Computed values

compound, space group, system, theory, remark, energy measured from that of the P3m1 ordering with an unlike-pair fraction of 13% [meV/atom]
WSSe, P3m1, P3m1 order with 20% unlike pairs, r2SCAN+rVV10, doubtful: it includes the strain energy of another functional's geometry, -1.763